When the Crᵢ defect in silicon carbodiimide nitride (Si₂CN₄) (Aea2) is calculated with r²SCAN (remark: this charge state isn't settled), the Bader charge of the Cr atom in charge state +1 is 1.41 e.